- TiN(111) covered by a full O layer sitting where the next N layer would be, one-third H-terminated, with the O-MoOF3* formed by O-H* + MoOF4 → O-MoOF3* + HF, reaction MoOF3* + H2 → MoHOF2* + HF, supercell area of 0.93 nm²: optB88-vdW//r2SCAN+rVV10 (remark: not checked against measurements; the reference surface relaxed to a lower form) transition-state energy (relative to the separated reactants) 1.21 eV, reaction energy (from the separated reactants to the adsorbed products) 0.91 eV, reaction energy (from the separated reactants to the separated products) 1.17 eV, desorption energy of the gaseous product 0.26 eV
- (-111) facet of monoclinic HfO2 bearing 2.3 terminal and 2.3 bridging hydroxyl (OH) groups per square nanometer, reaction MoCl5 → MoCl4* + Cl*, supercell area of 1.31 nm²: ωB97M-V//r2SCAN+rVV10 (remark: r2SCAN+rVV10 missed its lab check on barriers; a higher saddle may lie on the way; an unconfirmed saddle; other bonds change too; the saddle covers only part of the step; the saddle may be that of another motion) transition-state energy (relative to the separated reactants) -3.22 eV
- O-precovered Ru(0001) (θ = 0.25 ML, hcp hollows, 2×2 structure), reaction Ru(EtCp)2 → C14H17Ru* + H* (by C-H scission, with the H going to the surface's O; Ru(EtCp)2 = bis(ethylcyclopentadienyl)ruthenium) at a full inhibitor layer of aniline (bound by aniline → C6H6N* + ½ H2; 4.0 per nm²), less one molecule per cell,, supercell area of 1.76 nm²: optB88-vdW//r2SCAN+rVV10 (remark: not checked against measurements; an unconfirmed saddle) transition-state energy (relative to the separated reactants) 0.18 eV, activation barrier (from the adsorbed state) 1.26 eV, shift of the transition-state energy by the inhibitor (inhibited less uninhibited surface, each at its best site) 0.89 eV
- bare W(110), reaction HfCp2Cl2 → Hf(C5H5)2Cl* + Cl* (HfCp2Cl2 = dichlorobis(cyclopentadienyl)hafnium) at a full inhibitor layer of butanethiol (bound by BuSH → C4H9S* + ½ H2; 6.1 per nm²), less one molecule per cell,, 1.48 nm² cell: rev-vdW-DF2//r2SCAN+rVV10 (remark: not checked against measurements; from a constrained structure, not a true saddle; its electronic state is in doubt; the reference layer relaxed to a lower form) transition-state energy (relative to the separated reactants) 1.09 eV, activation barrier (from the adsorbed state) 1.65 eV